Simulation summary

[r2SCANh] In2Ga2P3As (R3m), Ge(P) defect (site 1 of 3), Ge doping level: 8.33% (remark: doubtful): total spin moment m_s of the cell = 0.000 μ_B, maximum local spin moment = 0.000 μ_B
[PBE] InGaPAs (C222), neutral In-on-Ga antisite, under -2.4% of biaxial strain in the (110) plane (on the ordered crystal's own axes), 32-atom cell: calculated largest energy gap near the Fermi level = 0.296 eV, calculated electronic gap between occupied and empty levels = 0.296 eV
[PBE] CdZn4S4Se (R3m): min. optical phonon freq. at Γ (imag. as negative) = 30.50 1/cm
[PBE] LaNbInC (P63mc), Al(In) defect, Al doping level: 25%: unit-cell edge length a = 3.330 Å, lattice parameter c = 16.48 Å, ⟨d⟩ from the doped site to its 15 NNs = 3.383 Å, relative change in volume per atom = -1.580 %
[rVV10] MgSn5O6 (Pmm2), 2D sheet, 2L (remark: doubtful): VBM depth below vacuum = 4.8 eV
[r2SCAN] Si4GeSn3 (P2), Bi(Si) defect (site 1 of 3), Bi doping level: 12.5%: electronic density of states near the Fermi level (within about 0.4 eV) = 0.163 states/eV per atom
[PBEsol] rutile iridium dioxide, (001) surface plane, film thickness 4.7 Å: surface energy = 2.9 J/m²
[r2SCAN] In3AlGa2S3Se3, 2D sheet: calculated bandgap = 2.4 eV
[LDA] InAl2GaAs3Sb (Cm), (010) surface plane, film thickness 8.3 Å: calculated minimum direct band gap = 1.286 eV
[PBE] LiNbO3-type zinc metagermanate, Zn(Ge)^{×} defect, 40-atom supercell: total spin moment m_s of the cell = 1.939 μ_B, maximum local spin moment = 0.130 μ_B
[PBEsol] Pb2FeNbO6 (Pmm2), N(O) defect (next to 2 Nb), N doping level: 8.33% (remark: not the ground state; doubtful: the cells may differ in a second way, such as a distortion that only some of them made, so their differences needn't come from the stated change): ⟨d⟩ from the doped site to its 2 NNs = 1.950 Å
[PBEsol] LiAg2Cd (P4/mmm): bulk modulus = 73 GPa